First-principles data

K2WO4 (space group Fd-3m)
functional: r2SCAN
density: 4.40 g/cm³
energy above competing phases: 31 meV/atom
cohesive energy: 5.35 eV/atom
observed: K2WO4 (monoclinic, C2/m): density 4.208 g/cm³

SrFeH8 (space group I4mm, no. 107)
functional: r2SCAN
density: 3.08 g/cm³
energy above competing phases: 53 meV/atom
cohesive energy: 2.72 eV/atom

Li3ScBi2 (space group I-42d, no. 122)
functional: r2SCAN
density: 5.19 g/cm³
energy above competing phases: 34 meV/atom
cohesive energy: 2.89 eV/atom

Cs2KTaS4 (space group P2_12_12_1, no. 19)
functional: r2SCAN
density: 3.71 g/cm³
energy above competing phases: 6 meV/atom
cohesive energy: 4.27 eV/atom

PtAu2Cl4 (space group C2/m)
functional: r2SCAN+D4
density: 7.21 g/cm³
energy above competing phases: 37 meV/atom

K2NaRhF6 (space group Cc, no. 9)
functional: r2SCAN
density: 3.39 g/cm³
energy above competing phases: 76 meV/atom
cohesive energy: 3.92 eV/atom
observed: K2NaRhF6 (elpasolite, Fm-3m): density 3.57 g/cm³ (powder)

ThMgAl (space group I4/mmm, no. 139), no spin
functional: r2SCAN
density: 6.21 g/cm³
cohesive energy: 3.97 eV/atom
states at Fermi level: 0.744 per eV per atom

Li2NdTe2 (space group P-3m1)
functional: r2SCAN+rVV10
density: 5.20 g/cm³
energy above competing phases: 11 meV/atom
states at Fermi level: 0.22 per eV per atom

LiMgVF7 (space group C2)
functional: r2SCAN+U
density: 3.26 g/cm³
energy above competing phases: 20 meV/atom

Li2WReO6 (space group R3, no. 146)
functional: r2SCAN
density: 7.84 g/cm³
energy above competing phases: 73 meV/atom
cohesive energy: 5.69 eV/atom

Ca2MoCl6 (space group Pmm2, no. 25)
functional: r2SCAN+rVV10
density: 2.87 g/cm³
energy above competing phases: 119 meV/atom
cohesive energy: 4.19 eV/atom

Ta3CoB3 (space group Cmcm, no. 63)
functional: r2SCAN
density: 13.67 g/cm³
cohesive energy: 7.49 eV/atom
states at Fermi level: 0.27 per eV per atom

AcPaO4 (space group Pmmn, no. 59)
functional: r2SCAN
density: 9.68 g/cm³
energy above competing phases: 27 meV/atom
cohesive energy: 7.43 eV/atom

Co2MnS4 (space group Fd-3m)
functional: r2SCAN
density: 4.46 g/cm³
energy above competing phases: 11 meV/atom
cohesive energy: 4.18 eV/atom

Ta3W5B7 (space group Amm2, no. 38)
functional: r2SCAN
density: 15.19 g/cm³
energy above competing phases: 26 meV/atom
cohesive energy: 7.68 eV/atom
states at Fermi level: 0.30 per eV per atom

Be10Al2C5N2 (space group P-3m1, no. 164)
functional: r2SCAN
density: 2.69 g/cm³
energy above competing phases: 68 meV/atom
cohesive energy: 5.39 eV/atom

TlLuSn2S4 (space group R3m), no spin
functional: r2SCAN+rVV10
density: 6.18 g/cm³
cohesive energy: 4.31 eV/atom

ordered ZrI0.5Br1.5 (space group Cm, no. 8)
functional: r2SCAN+rVV10
density: 5.48 g/cm³
energy above competing phases: 16 meV/atom
cohesive energy: 4.36 eV/atom

orthorhombic CaVO3 (space group Pnma, no. 62)
functional: r2SCAN+U
density: 4.29 g/cm³
energy above competing phases: -3 meV/atom
observed: density 4.291 g/cm³ (perovskite type, X-ray cell volume)

Ca3Mn4O8 (space group C2, no. 5)
functional: r2SCAN
density: 4.20 g/cm³
cohesive energy: 5.22 eV/atom

UAsS (space group P4/nmm)
functional: PBE
density: 9.46 g/cm³
energy above competing phases: -92 meV/atom
cohesive energy: 5.24 eV/atom
states at Fermi level: 1.96 per eV per atom
observed: density 9.326 g/cm³ (PbFCl type, X-ray diffraction)

TiMn2Pt3Sb3 (space group Imm2)
functional: r2SCAN+rVV10
density: 10.29 g/cm³
energy above competing phases: -17 meV/atom
cohesive energy: 4.98 eV/atom
states at Fermi level: 0.20 per eV per atom

RbCuZrSe3 (space group Cmcm, no. 63)
functional: PBE
density: 5.05 g/cm³
energy above competing phases: -70 meV/atom
cohesive energy: 4.20 eV/atom

Tl2NiMnCl6 (space group P4/mbm, no. 127)
functional: r2SCAN+U
density: 5.10 g/cm³
energy above competing phases: 24 meV/atom